[r2SCAN+rVV10] α-cristobalite SiO2(101) with a single-silanol density of 4.9 nm⁻², band of the Si-O stretch of OH bonded to Si (mixed with the bend of OH bonded to Si; motion of the slab's own bonds; 8 modes per cell) at the reacting site before the step In-O-H* + HfCl4 → In-O-HfCl3* + HCl (earlier: InMe3 binds at O-H and loses Me as CH4, then H2O replaces the grafted group's Me with OH, releasing CH4 (twice)), 1.6 nm² supercell (remark: such values missed their lab check in r2SCAN+rVV10): lowest harmonic frequency in the band = 898 cm⁻¹, max. harmonic freq. in the band = 988 cm⁻¹, harmonic frequency ω seen with the IR field perpendicular to the surface plane = 937 cm⁻¹, harmonic frequency ω as probed by a surface-parallel IR field = 942 cm⁻¹
[PBEsol on r2SCAN+rVV10 geometries] substrate-free HfO2 film with a thickness of 6 cation layers, cut parallel to the (111) plane of the polar Pca21 crystal, polar axis c, with 1 × (OH⁻ added on the positive face and H⁺ added on the negative face), doped with 2 N for O and 1 O vacancy per 45 Å² cell, dopants in the middle layers (remark: not checked against measurements; the doped film is only metastable): energy of solution of nitrogen from NH3, releasing H2O = 2.936 eV per N